Calculations on the reaction Ta(CH3OH)N* → TaN* + CH3OH* on N-terminated ε-TaN(10-11) with harmonic transition-state theory on r2SCAN+rVV10//rev-vdW-DF2 (remark: the same calculation in rev-vdW-DF2 missed its lab check on barriers) yield a log10(k$_f$/s⁻¹) at 200 °C of 2.5, a log10(k$_f$/s⁻¹) at 300 °C of 4.3, a log10(k$_f$/s⁻¹) at 400 °C of 5.5 and a lg(k$_{rev}$/s⁻¹) at 300 °C, site-normalised, unit coverages of 3.7.
With optB88-vdW//rev-vdW-DF2, we obtain for the reaction SiH2Cl2* → SiHCl2* + H* on Si-terminated PtSi(011) (axes b < a < c) precovered with 17.7 Pt per nm² (1.58 nm² cell) (remark: the same calculation in rev-vdW-DF2 missed its lab check on clean surfaces' barriers; an adsorbed state may be short-lived; it may split as it lands) an activation energy from the adsorbed reactant of 0.06 eV.
Calculations on an ordered monolayer of the alkyne C8H6 (R-C≡CH → RCC* + ½ H2, R = phenyl) on bare TiN(100) (4.48 molecules per nm², 2 per cell) with optB88-vdW on rev-vdW-DF2 geometries (remark: not checked against measurements) yield a grafting energy per molecule from the vapour onto the ungrafted surface (favourable when negative) of -0.91 eV.
With HSE06 + transition-state theory with a kT/h prefactor, we obtain for a C dangling bond (backed by three Si, a C adatom over a second-layer C) near the interface of SiO2 on the polar faces of 4H-SiC (model 2) (0.5 Å into the amorphous SiO2 from interface 1, the Si face, (0001), of 4H-SiC against SiO2, total charge 0, reaction: C• + H2 → C-H + H) (remark: one path at one site in one model; the released atom ends up bonded, not free; this method missed its lab check) a log10 of the reverse-reaction rate per second with zero-point vibrational energy correction, 125 °C of -22.1 and a log10 of the reverse-reaction rate per second with zero-point vibrational energy correction, 400 °C of -7.5.
With rev-vdW-DF2, we obtain for an ordered monolayer of the silanetriol C4H12O3Si (O-H* + R-Si(OH)3 → O-Si(OH)2R* + H2O, R = butyl) on hydroxylated monoclinic HfO2(001), with 7.6 bridging OH per nm² (3.79 molecules per nm², 1 per cell) (remark: this kind of calculation missed its lab check; the silanes aren't cross-linked) a d$_{SAM}$ (top uncoated-surface atom to top adsorbate atom, excl. H) of 5.4 angstrom.
With RPBE on r2SCAN+rVV10 geometries, we obtain for a short-circuited Mo(110)/Hf$_{0.5}$Zr$_{0.5}$O$_2$(001)/Mo(110) capacitor with a polar Pca2_1 film (8 cation planes thick, ordered alloy, bcc Mo strained to fit the film, abrupt single-domain model, polarization counted from cubic fluorite, with 1/2 O removed and 1/2 N added for each outermost cation at its top interface, at the bottom electrode) (remark: the same calculation in r2SCAN+rVV10 missed its lab check; includes any change in the interface's bonding) a ferroelectric modulation of the electron barrier height (polarisation away from minus towards the electrode) of 0.03 eV.
With r2SCAN+rVV10, we obtain for the ligand transfer F* + SiCl3(CH3) → Cl* + SiFCl2(CH3), which hands Cl to a top In atom (originally bonded to 3 O and 3 F) on fluorine-terminated bixbyite-type In$_2$O$_3$(111) with a F surface density of 3.4 nm⁻² (simulation cell with a 1.78 nm² cross-section parallel to the surface) a Bader charge of the reacting In atom in the activated complex of 2.01 e, a Bader charge of the reacting F atom in the activated complex of -0.87 e, a Bader charge of the reacting Si atom in the activated complex of 3.00 e and a Bader charge of the reacting Cl atom in the activated complex of -0.69 e.
Calculations on the (Va$_{\mathrm{Ga}}$–Sc$_{\mathrm{Ga}}$) defect complex in α-gallium mononitride (ground-state structure at each charge state q) with HSE06 (remark: not checked against measurements) yield a lowest eigenvalue of the elastic dipole tensor in charge state -1, with the Fermi level at the VBM (positive for lattice expansion) of 6.7 eV, an intermediate principal component of the defect elastic dipole in charge state -1, Fermi energy at the valence-band maximum, positive for a defect that expands the host of 11.7 eV and an elastic dipole tensor, max. principal value (q = -1, E$_F$ at VBM, > 0 for expansion) of 12.9 eV.